Calculated properties

compound, symmetry, case, theory, mean nearest-neighbor separation [angstrom], geometric slab thickness excluding atomic radii [angstrom], minimum distance between any two atoms [angstrom]
tetragonal BiLaNi2Sb(100) surface, "P4/nmm, No. 129", 4.5 Å film, r²SCAN, 2.584, 3.099, 2.510